{"compound": "SiH3(NEt2) adsorbed on bare NiSi(010), in the setting Pnma, whose b is the shortest axis", "system": "coverage 0.89 per nm², intact", "method": "rev-vdW-DF2", "remark": "may include a relaxation of the slab itself; the thin slab distorts; the surface is metastable, as it has a lower form", "shortest bond from adsorbate Si to surface Ni [Å]": 2.23}